First-principles data

r²SCAN gives Ge on Zr's site in monoclinic ZrO2 [P21/c] (charge -2) (remark: such values missed their lab check) an initial-state contribution to the O 1s XPS binding-energy shift from the pristine crystal, averaged over 3 atoms 3.6 Å from the defect centre of -0.26 eV and a defect-induced change in the 1s binding energy of one oxygen atom 4.6 Å from the center of the defect (initial-state model, relative to the perfect crystal) of -0.49 eV.
r²SCAN predicts that Mg_{Si}–Sn_{Si} in alpha-quartz SiO2 (in the q = -2 charge state) (remark: such values missed their lab check) has a defect-induced change in the 1s binding energy of one oxygen atom 1.1 Å from the center of the defect (initial-state model, relative to the perfect crystal) of -3.25 eV, a defect-induced change in the 1s binding energy of one oxygen atom 2.2 Å from the center of the defect (initial-state model, relative to the perfect crystal) of -3.67 eV, a defect-induced change in the 1s binding energy of one oxygen atom 2.6 Å from the center of the defect (initial-state model, relative to the perfect crystal) of -1.87 eV, a defect-induced change in the 1s binding energy of one oxygen atom 2.7 Å from the center of the defect (initial-state model, relative to the perfect crystal) of -3.86 eV, an initial-state O 1s core-level binding-energy shift relative to the perfect crystal (single atom 3.0 Å from the defect center, lower value of the 2 inequivalent sites at that distance) of -3.82 eV and an O 1s BE shift vs. defect-free bulk in the initial-state approximation (single atom 3.0 Å from the defect centre, higher-valued of 2 environments at this distance) of -1.86 eV.
r²SCAN predicts that interstitial O next to interstitial O in alpha-Al2O3 [R-3c] (charge 0) (remark: such values missed their lab check) has an initial-state contribution to the O 1s XPS binding-energy shift from the pristine crystal, averaged over 2 atoms 1.3 Å from the defect centre of 1.38 eV, an initial-state contribution to the O 1s XPS binding-energy shift from the pristine crystal, averaged over 2 atoms 1.6 Å from the defect centre of 1.42 eV, an initial-state contribution to the O 1s XPS binding-energy shift from the pristine crystal, averaged over 2 atoms 2.6 Å from the defect centre of -0.55 eV, an initial-state contribution to the O 1s XPS binding-energy shift from the pristine crystal, averaged over 2 atoms 3.2 Å from the defect centre of -0.21 eV and an initial-state contribution to the O 1s XPS binding-energy shift from the pristine crystal, averaged over 2 atoms 3.8 Å from the defect centre of -0.28 eV.
r²SCAN predicts that Zr_{Hf}–V_{O} in monoclinic HfO2 (defect charge +2, O site with CN = 3, host d(O–Hf) = 2.04–2.14 Å) (remark: such values missed their lab check) has an initial-state O 1s core-level binding-energy shift relative to the perfect crystal (single atom 3.1 Å from the defect center, lower value of the 2 inequivalent sites at that distance) of 0.42 eV, an O 1s BE shift vs. defect-free bulk in the initial-state approximation (single atom 3.1 Å from the defect centre, higher-valued of 2 environments at this distance) of 0.60 eV, an initial-state O 1s core-level binding-energy shift relative to the perfect crystal (single atom 3.2 Å from the defect center, lower value of the 2 inequivalent sites at that distance) of 0.56 eV, an O 1s BE shift vs. defect-free bulk in the initial-state approximation (single atom 3.2 Å from the defect centre, higher-valued of 2 environments at this distance) of 0.93 eV, a defect-induced change in the 1s binding energy of one oxygen atom 3.3 Å from the center of the defect (initial-state model, relative to the perfect crystal) of 0.39 eV and a defect-induced change in the 1s binding energy of one oxygen atom 4.2 Å from the center of the defect (initial-state model, relative to the perfect crystal) of 0.34 eV.
r²SCAN gives Al_{Zn}–V_{In} in indium gallium zinc oxide InGaZnO4 [P2/m, monoclinic] (row-type Ga/Zn order, net charge -2, at the In position surrounded by 6 O between 2.15 and 2.21 Å away) (remark: such values missed their lab check) a defect-induced change in the 1s binding energy of one oxygen atom 3.9 Å from the center of the defect (initial-state model, relative to the perfect crystal) of -0.15 eV and a defect-induced change in the 1s binding energy of one oxygen atom 4.0 Å from the center of the defect (initial-state model, relative to the perfect crystal) of -1.72 eV.
r²SCAN gives Ga on Hf's site next to interstitial H in HfZrO4 [Pc] (polar orthorhombic phase, Hf and Zr in alternate (001) planes, charge -2) (remark: such values missed their lab check) a defect-induced change in the 1s binding energy of one oxygen atom 1.6 Å from the center of the defect (initial-state model, relative to the perfect crystal) of -0.25 eV, a defect-induced change in the 1s binding energy of one oxygen atom 1.7 Å from the center of the defect (initial-state model, relative to the perfect crystal) of -0.32 eV, a defect-induced change in the 1s binding energy of one oxygen atom 2.2 Å from the center of the defect (initial-state model, relative to the perfect crystal) of -0.26 eV, a defect-induced change in the 1s binding energy of one oxygen atom 2.6 Å from the center of the defect (initial-state model, relative to the perfect crystal) of -0.01 eV, a defect-induced change in the 1s binding energy of one oxygen atom 2.7 Å from the center of the defect (initial-state model, relative to the perfect crystal) of -0.29 eV and a defect-induced change in the 1s binding energy of one oxygen atom 3.0 Å from the center of the defect (initial-state model, relative to the perfect crystal) of -0.14 eV.